r2SCAN+rVV10 predicts that a vacuum-separated ZrO₂ (111) slab containing 5 cation layers and constructed from the monoclinic structure (space group P21/c) (with 2 adsorbed H₂O per face in a 49 Å² surface unit cell) (remark: not checked against measurements) has a mean interplanar spacing of cation planes 1 and 2 over both film surfaces, indexed from each surface inwards of 2.848 angstrom and a mean interplanar spacing of cation planes 2 and 3 over both film surfaces, indexed from each surface inwards of 2.845 angstrom. r2SCAN+rVV10 predicts that a vacuum-separated Hf₀.₅Zr₀.₅O₂ (110) slab containing 7 cation layers and constructed from the monoclinic structure (space group P21/c) (alternating Hf/Zr atomic layers, clean surfaces) (remark: not checked against measurements) has an interlayer spacing between cation layers 1 and 2 (numbered from the surface with the higher vacuum level) of 1.841 angstrom, an interlayer spacing between cation layers 2 and 3 (numbered from the surface with the higher vacuum level) of 1.657 angstrom, an interlayer spacing between cation layers 3 and 4 (numbered from the surface with the higher vacuum level) of 2.078 angstrom, an interlayer spacing between cation layers 4 and 5 (numbered from the surface with the higher vacuum level) of 1.484 angstrom, an interlayer spacing between cation layers 5 and 6 (numbered from the surface with the higher vacuum level) of 2.240 angstrom and an interlayer spacing between cation layers 6 and 7 (numbered from the surface with the higher vacuum level) of 1.282 angstrom. r2SCAN+rVV10 predicts that a free-standing HfO₂ slab (parent phase: polar orthorhombic Pca21, orientation: (111), cation layers: 3) (polar direction c, at the film's own equilibrium in-plane lattice, areas of the bulk-truncated cell, no surface passivation) (remark: not checked against measurements) has an interlayer separation Δz between cation planes 1 and 2 (plane 1 at the positive polar surface) of 3.014 angstrom and an interlayer separation Δz between cation planes 2 and 3 (plane 1 at the positive polar surface) of 3.016 angstrom.